Q: What does r²SCAN give for the (11-20) surface of In2Ga2N3As (space group R3m) (8.9 Å film)?
A: The electron affinity is 4.64 eV.

Task: estimate the HSE result for a neutral Se-on-S antisite (site 3 of 9) in a sheet of HfSn4S9Se (30-atom cell).
Answer: electron affinity 5.37 eV